{"formula": "amorphous indium-zinc oxide (1:3 In:Zn)", "case": "O atom (bonded to 2 In and 2 Zn; 3.56 Å from the defect) at interstitial H (charge +1; as a hydroxyl; nearest metals Zn at 2.1 Å, Zn at 2.4 Å, In at 2.6 Å, In at 2.7 Å and Zn at 2.7 Å)", "xc": "LAK on r2SCAN geometries", "remark": "such values missed their lab check; a learned potential made the glass; includes a lasting rearrangement of the glass", "nuclear quadrupole coupling constant C_Q of ¹⁷O [MHz]": 2.83}
{"formula": "amorphous In-Ga-Zn-O (In:Ga:Zn = 10:1:1)", "case": "O atom (bonded to 4 In at 2.12 to 2.26 Å), pristine, quenched model 4", "xc": "HSE06 on r2SCAN geometries", "remark": "such values missed their lab check; a learned potential made the glass", "nuclear quadrupole coupling constant C_Q of ¹⁷O [MHz]": 1.50}
{"formula": "amorphous indium-gallium oxide (3:1 In:Ga)", "case": "O atom (bonded to 4 In at 2.09 to 2.33 Å), pristine, quenched model 2", "xc": "LAK on r2SCAN geometries", "remark": "such values missed their lab check; a learned potential made the glass", "nuclear quadrupole coupling constant C_Q of ¹⁷O [MHz]": 3.39}
{"formula": "amorphous In-Ga-Zn-O (In:Ga:Zn = 2:2:1)", "case": "O atom (bonded to 2 Ga and 1 Zn at 1.82 to 1.98 Å), pristine, quenched model 4", "xc": "HSE06 on r2SCAN geometries", "remark": "such values missed their lab check; a learned potential made the glass", "nuclear quadrupole coupling constant C_Q of ¹⁷O [MHz]": 5.35}
{"formula": "amorphous In-Zn oxide (In:Zn = 1:1)", "case": "O atom (bonded to 2 In and 2 Zn; 3.53 Å from the defect) at an O vacancy (charge 0; the missing O was bonded to 3 In and 1 Zn; nearest metals Zn at 1.9 Å, In at 2.1 Å, In at 2.2 Å, In at 2.7 Å and Zn at 3.3 Å)", "xc": "r²SCAN", "remark": "such values missed their lab check; a learned potential made the glass; the structure isn't a minimum in HSE06; it may ionize in a larger cell", "nuclear quadrupole coupling constant C_Q of ¹⁷O [MHz]": -1.71, "EFG asymmetry parameter η": 0.44}
{"formula": "amorphous In-Ga-Zn oxide (In:Ga:Zn = 1:1:2)", "case": "O atom (bonded to 1 In, 1 Ga and 2 Zn; 2.89 Å from the defect) at an O vacancy (charge 0; the missing O was bonded to 2 Ga and 1 Zn; nearest metals Ga at 1.4 Å, Ga at 1.4 Å, Zn at 2.1 Å, In at 3.1 Å and Zn at 3.2 Å)", "xc": "r²SCAN", "remark": "such values missed their lab check; a learned potential made the glass; the sign means little, as η is near 1", "nuclear quadrupole coupling constant C_Q of ¹⁷O [MHz]": 2.16, "EFG asymmetry parameter η": 0.90}
{"formula": "Ga2O3 with an amorphous structure", "case": "O atom (bonded to 3 Ga at 1.86 to 1.96 Å), pristine, quenched model 2", "xc": "r2SCAN with semicore states", "remark": "such values missed their lab check; a learned potential made the glass", "nuclear quadrupole coupling constant C_Q of ¹⁷O [MHz]": 5.21}
{"formula": "InGaZnO4 with an amorphous structure", "case": "O atom (bonded to 2 In and 1 Ga at 1.82 to 2.15 Å), pristine, quenched model 4", "xc": "r²SCAN", "remark": "such values missed their lab check; a learned potential made the glass", "nuclear quadrupole coupling constant C_Q of ¹⁷O [MHz]": 5.00, "EFG asymmetry parameter η": 0.10}
{"formula": "amorphous In-Ga-Zn-O (In:Ga:Zn = 1:4:1)", "case": "O atom (bonded to 2 Ga and 1 Zn; 2.68 Å from the defect) at an O vacancy holding one H (charge +1; as H on metal; the missing O was bonded to 1 In and 2 Ga; nearest metals Zn at 2.0 Å, In at 2.3 Å, Ga at 2.7 Å, Ga at 3.1 Å and Ga at 3.4 Å)", "xc": "r²SCAN", "remark": "such values missed their lab check; a learned potential made the glass; includes a lasting rearrangement of the glass", "nuclear quadrupole coupling constant C_Q of ¹⁷O [MHz]": 6.25, "EFG asymmetry parameter η": 0.60}
{"formula": "amorphous In-Ga-Zn-O (In:Ga:Zn = 4:1:1)", "case": "O atom (bonded to 1 In, 1 Ga and 2 Zn; 2.64 Å from the defect) at an O vacancy (charge +2; the missing O was bonded to 3 In and 1 Ga; nearest metals In at 2.2 Å, Ga at 2.2 Å, In at 2.4 Å, In at 2.7 Å and Zn at 3.0 Å)", "xc": "HSE06 on r2SCAN geometries", "remark": "such values missed their lab check; a learned potential made the glass; includes a lasting rearrangement of the glass", "nuclear quadrupole coupling constant C_Q of ¹⁷O [MHz]": 3.92}
{"formula": "amorphous gallium-zinc oxide (5:1 Ga:Zn)", "case": "O atom (bonded to 3 Ga; 3.92 Å from the defect) at interstitial H (charge -1; as a hydroxyl; nearest metals Ga at 2.6 Å, Zn at 2.7 Å, Ga at 3.1 Å, Ga at 3.2 Å and Ga at 3.3 Å)", "xc": "r²SCAN", "remark": "such values missed their lab check; a learned potential made the glass; metals trap two of the electrons, and in HSE06 such forms are almost never as stable as charge +1; includes a lasting rearrangement of the glass", "nuclear quadrupole coupling constant C_Q of ¹⁷O [MHz]": 3.81, "EFG asymmetry parameter η": 0.56}
{"formula": "amorphous In-Ga-Zn-O (In:Ga:Zn = 2:1:3)", "case": "O atom (bonded to 3 In; to 4 In without the defect; 3.30 Å from the defect) at interstitial H (charge +1; as a hydroxyl; nearest metals Zn at 2.5 Å, In at 2.7 Å, In at 2.7 Å, In at 2.7 Å and Zn at 2.9 Å)", "xc": "LAK on r2SCAN geometries", "remark": "such values missed their lab check; a learned potential made the glass; includes a lasting rearrangement of the glass", "nuclear quadrupole coupling constant C_Q of ¹⁷O [MHz]": 4.47}
{"formula": "amorphous indium-zinc oxide (1:5 In:Zn)", "case": "O atom (bonded to 1 In and 3 Zn; 2.76 Å from the defect) at an O vacancy (charge +2; the missing O was bonded to 4 Zn; nearest metals Zn at 2.0 Å, Zn at 2.4 Å, Zn at 2.4 Å, Zn at 2.5 Å and Zn at 3.2 Å)", "xc": "LAK on r2SCAN geometries", "remark": "such values missed their lab check; a learned potential made the glass; includes a lasting rearrangement of the glass", "nuclear quadrupole coupling constant C_Q of ¹⁷O [MHz]": -0.89}
{"formula": "amorphous In-Ga oxide (In:Ga = 1:2)", "case": "O atom (bonded to 2 In and 1 Ga at 1.81 to 2.18 Å), defect-free, quenched sample 2", "xc": "r2SCAN with semicore states", "remark": "such values missed their lab check; a learned potential made the glass", "nuclear quadrupole coupling constant C_Q of ¹⁷O [MHz]": 5.09}
{"formula": "amorphous gallium-zinc oxide (1:5 Ga:Zn)", "case": "O atom (bonded to 4 Zn; 2.96 Å from the defect) at interstitial H (charge -1; as H on metal; nearest metals Zn at 1.6 Å, Zn at 2.7 Å, Zn at 2.8 Å, Zn at 3.0 Å and Zn at 3.2 Å)", "xc": "LAK on r2SCAN geometries", "remark": "such values missed their lab check; a learned potential made the glass; usually not the lowest form at this charge; includes a lasting rearrangement of the glass", "nuclear quadrupole coupling constant C_Q of ¹⁷O [MHz]": -1.38}
{"formula": "amorphous In-Ga-Zn-O (In:Ga:Zn = 1:3:6)", "case": "O atom (bonded to 4 Zn; 3.52 Å from the defect) at interstitial H (charge -1; as a hydroxyl; nearest metals Zn at 2.4 Å, Zn at 2.5 Å, Ga at 2.8 Å, Ga at 2.9 Å and Zn at 2.9 Å)", "xc": "r²SCAN", "remark": "such values missed their lab check; a learned potential made the glass; it may ionize in a larger cell; metals trap two of the electrons, and in HSE06 such forms are almost never as stable as charge +1", "nuclear quadrupole coupling constant C_Q of ¹⁷O [MHz]": 2.12, "EFG asymmetry parameter η": 0.55}
{"formula": "amorphous In2O3", "case": "O atom (bonded to 4 In; 3.17 Å from the defect) (the lower in coupling of 2 such) at an O vacancy (charge +2; the missing O was bonded to 3 In; nearest metals In at 2.2 Å, In at 2.4 Å, In at 2.6 Å, In at 3.2 Å and In at 3.6 Å)", "xc": "LAK on r2SCAN geometries", "remark": "such values missed their lab check; a learned potential made the glass", "nuclear quadrupole coupling constant C_Q of ¹⁷O [MHz]": -3.03}
{"formula": "amorphous In-Ga-Zn-O (In:Ga:Zn = 3:2:1)", "case": "O atom (bonded to 2 Ga and 2 Zn; 3.66 Å from the defect) at interstitial H (charge +1; as a hydroxyl; nearest metals In at 2.4 Å, In at 2.6 Å, Ga at 2.6 Å, Ga at 2.6 Å and Zn at 2.7 Å)", "xc": "LAK on r2SCAN geometries", "remark": "such values missed their lab check; a learned potential made the glass", "nuclear quadrupole coupling constant C_Q of ¹⁷O [MHz]": -2.88}
{"formula": "amorphous In-Ga-Zn-O (In:Ga:Zn = 1:1:4)", "case": "O atom (bonded to 1 In and 3 Zn at 2.00 to 2.15 Å), pristine, quenched model 2", "xc": "r2SCAN with semicore states", "remark": "such values missed their lab check; a learned potential made the glass; the sign means little, as η is near 1", "nuclear quadrupole coupling constant C_Q of ¹⁷O [MHz]": 2.21}
{"formula": "amorphous In-Ga-Zn-O (In:Ga:Zn = 5:1:3)", "case": "O atom (bonded to 4 In; 3.14 Å from the defect) at interstitial H (charge -1; as a hydroxyl; nearest metals Zn at 2.4 Å, In at 2.6 Å, In at 2.7 Å, In at 2.7 Å and In at 2.8 Å)", "xc": "LAK on r2SCAN geometries", "remark": "such values missed their lab check; a learned potential made the glass; it may ionize in a larger cell; metals trap two of the electrons, and in HSE06 such forms are almost never as stable as charge +1; the sign means little, as η is near 1", "nuclear quadrupole coupling constant C_Q of ¹⁷O [MHz]": 2.54}
{"formula": "amorphous indium-gallium oxide (1:1 In:Ga)", "case": "O atom (bonded to 2 In and 1 Ga; 3.91 Å from the defect) at interstitial H (charge +1; as a hydroxyl; nearest metals Ga at 2.4 Å, In at 2.7 Å, In at 2.8 Å, Ga at 3.1 Å and Ga at 3.3 Å)", "xc": "LAK on r2SCAN geometries", "remark": "such values missed their lab check; a learned potential made the glass", "nuclear quadrupole coupling constant C_Q of ¹⁷O [MHz]": 4.57}
{"formula": "amorphous In-Ga-Zn-O (In:Ga:Zn = 5:1:6)", "case": "O atom (bonded to 3 In and 1 Zn; 3.07 Å from the defect) at interstitial H (charge -1; as H on metal; nearest metals Zn at 1.7 Å, In at 2.0 Å, In at 2.8 Å, In at 3.0 Å and Zn at 3.1 Å)", "xc": "r²SCAN", "remark": "such values missed their lab check; a learned potential made the glass; usually not the lowest form at this charge", "nuclear quadrupole coupling constant C_Q of ¹⁷O [MHz]": 1.37, "EFG asymmetry parameter η": 0.38}
{"formula": "amorphous In-Ga-Zn-O (In:Ga:Zn = 1:3:2)", "case": "O atom (neighbours Ga at 1.85 Å (which has 4 O), Ga at 1.86 Å (4 O), In at 2.30 Å (6 O); 2.38 Å from the defect) at an O vacancy (charge 0; the missing O was bonded to 1 In and 3 Ga; nearest metals Ga at 1.4 Å, Ga at 1.5 Å, Ga at 2.4 Å, In at 2.4 Å and Ga at 3.2 Å)", "xc": "r²SCAN", "remark": "such values missed their lab check; a learned potential made the glass", "nuclear quadrupole coupling constant C_Q of ¹⁷O [MHz]": 5.77, "EFG asymmetry parameter η": 0.45}
{"formula": "amorphous In-Ga-Zn-O (In:Ga:Zn = 3:1:2)", "case": "O atom (bonded to 1 In and 2 Zn at 1.91 to 2.07 Å), pristine, quenched model 5", "xc": "HSE06 on r2SCAN geometries", "remark": "such values missed their lab check; a learned potential made the glass", "nuclear quadrupole coupling constant C_Q of ¹⁷O [MHz]": 4.50}